Simulation summary

NpSeO5, sheet by PBEsol+U+D3(BJ) -> electron affinity (EA) 4.7 eV
C3NH5Cl, two-dimensional structure by rVV10 -> electron affinity (EA) 2.7 eV
MgI2, two-dimensional structure by r2SCAN meta-GGA -> electron affinity (EA) 2.5 eV
WMoO6, sheet by HSE06 hybrid DFT (remark: doubtful) -> electron affinity (EA) 6.5 eV
GaB3N2P2, two-dimensional structure, uniaxially strained in-plane by -1%, normal to a shortest lattice vector by HSEsol (remark: doubtful) -> electron affinity (EA) 3.3 eV
SnInBiTe4, two-dimensional structure by HSE06 hybrid DFT (remark: doubtful) -> electron affinity (EA) 4.8 eV
PbI2, two-dimensional structure, +1% in-plane biaxial strain by r2SCAN meta-GGA -> electron affinity (EA) 3.9 eV
CdBr2, two-dimensional structure, uniaxially strained in-plane by -1%, normal to a shortest lattice vector by GGA-PBEsol -> electron affinity (EA) 3.8 eV
WMoS3Se, two-dimensional structure, uniaxially strained in-plane by +2%, normal to a shortest lattice vector by mTASK (remark: doubtful) -> electron affinity (EA) 4.1 eV
Sn2SSe3, two-dimensional structure by HSE06@PBE (remark: doubtful) -> electron affinity (EA) 5.2 eV
Pb2SeTe, sheet by DFT-LDA -> electron affinity (EA) 3.9 eV
AmOBr, sheet, +0.75% biaxial strain in its plane by LDA+U+SOC -> electron affinity (EA) 4.4 eV
CdSn5O6, two-dimensional structure by r2SCAN meta-GGA (remark: doubtful) -> electron affinity (EA) 3.2 eV
GeBiSbTe4, two-dimensional structure, +1.2% in-plane biaxial strain by r2SCAN meta-GGA (remark: doubtful) -> electron affinity (EA) 5.0 eV